Calculated properties

At the r2SCAN on r2SCAN+rVV10 geometries level, a surface Hf atom (bonded to 5 O, and to Cl of the adsorbate; 0.8 Å below the adsorbate-free surface's top heavy atom; one of 2 alike) beside reacted SiCl4 (split into Cl3Si (on Hf and O) and Cl (on Hf)) on clean (001) face of HfO2 in the monoclinic phase (coverage = 0.95/nm2) (remark: the surface is metastable, as it has a lower form; includes a rearrangement of the slab; other products may be lower) shows a Bader charge of Hf (ground state) of 2.58 e, a Bader charge of Hf (with the core hole, counting its charge) of 2.71 e and a range of the initial-state Hf 4f7/2 shifts over the like atoms (highest less lowest) of 0.35 eV.